Simulation summary

## a-Si14.5Sc10.8Al9.6Y2.2O62.9
HSE06 results
remark: a learned potential made the glass
theoretical gap with tail states: 5.535 eV

## amorphous Si77Y18La5 oxide
r2SCAN results
remark: a learned potential made the glass
theoretical gap with tail states: 4.638 eV

## a-Mg21.1Si19.4Ti2.6O40.4N16.5
HSE06 results
remark: a learned potential made the glass
theoretical gap with tail states: 4.000 eV

## a-Si26.1Y7.3La5O43.8N17.9
HSE06 results
remark: a learned potential made the glass
theoretical gap with tail states: 4.449 eV